DFT results

Within PBEsol, harmonic, double perovskite strontium aluminum tantalate (Fm-3m) is found to have a lowest optical phonon at Γ (negative if imaginary) by PBEsol of -50 cm⁻¹, a highest phonon at Γ without the LO shift by PBEsol of 857 cm⁻¹, a lowest phonon among the waves that double the cell (negative if imaginary) by PBEsol of 65 cm⁻¹, a most imaginary phonon (negative, or 0 if there is none) by PBEsol of -50 cm⁻¹ and a top of the phonon spectrum by PBEsol of 857 cm⁻¹.

MgInAlO4 (C2/m) was studied in PBEsol, harmonic, where its lowest optical phonon at Γ (negative if imaginary) by PBEsol equals 100 cm⁻¹, its highest phonon at Γ without the LO shift by PBEsol equals 692 cm⁻¹, its lowest phonon among the waves that double the cell (negative if imaginary) by PBEsol equals 65 cm⁻¹, its most imaginary phonon (negative, or 0 if there is none) by PBEsol equals 0 cm⁻¹, its top of the phonon spectrum by PBEsol equals 791 cm⁻¹ and its mean phonon frequency by PBEsol equals 397 cm⁻¹.

Within PBEsol, harmonic, Hf3Be4H (Imm2) is found to have a lowest optical phonon at Γ (negative if imaginary) by PBEsol of 100 cm⁻¹, a highest phonon at Γ without the LO shift by PBEsol of 1278 cm⁻¹, a lowest phonon among the waves that double the cell (negative if imaginary) by PBEsol of 36 cm⁻¹, a most imaginary phonon (negative, or 0 if there is none) by PBEsol of 0 cm⁻¹, a top of the phonon spectrum by PBEsol of 1287 cm⁻¹ and a mean phonon frequency by PBEsol of 413 cm⁻¹.

Within PBEsol, harmonic, NaNbB2O6 (P2_1) is found to have a lowest optical phonon at Γ (negative if imaginary) by PBEsol of 58 cm⁻¹, a highest phonon at Γ without the LO shift by PBEsol of 1457 cm⁻¹, a lowest phonon among the waves that double the cell (negative if imaginary) by PBEsol of -28 cm⁻¹, a most imaginary phonon (negative, or 0 if there is none) by PBEsol of -28 cm⁻¹ and a top of the phonon spectrum by PBEsol of 1479 cm⁻¹.

Within PBEsol, harmonic, Zr3Hg2H5 (P4/nmm) is found to have a lowest optical phonon at Γ (negative if imaginary) by PBEsol of 14 cm⁻¹, a highest phonon at Γ without the LO shift by PBEsol of 1260 cm⁻¹, a lowest phonon among the waves that double the cell (negative if imaginary) by PBEsol of -6 cm⁻¹ and a top of the phonon spectrum by PBEsol of 1302 cm⁻¹.

ordered Ta0.5Nb0.5C (I4_1/amd) was studied in PBEsol, harmonic, where its lowest optical phonon at Γ (negative if imaginary) by PBEsol equals 157 cm⁻¹, its highest phonon at Γ without the LO shift by PBEsol equals 629 cm⁻¹, its lowest phonon among the waves that double the cell (negative if imaginary) by PBEsol equals 101 cm⁻¹, its most imaginary phonon (negative, or 0 if there is none) by PBEsol equals 0 cm⁻¹, its top of the phonon spectrum by PBEsol equals 680 cm⁻¹ and its mean phonon frequency by PBEsol equals 386 cm⁻¹.

Within PBEsol, harmonic, BaAuP (P6_3/mmc) is found to have a lowest optical phonon at Γ (negative if imaginary) by PBEsol of 57 cm⁻¹, a highest phonon at Γ without the LO shift by PBEsol of 213 cm⁻¹, a lowest phonon among the waves that double the cell (negative if imaginary) by PBEsol of 35 cm⁻¹, a most imaginary phonon (negative, or 0 if there is none) by PBEsol of 0 cm⁻¹, a top of the phonon spectrum by PBEsol of 290 cm⁻¹ and a mean phonon frequency by PBEsol of 125 cm⁻¹.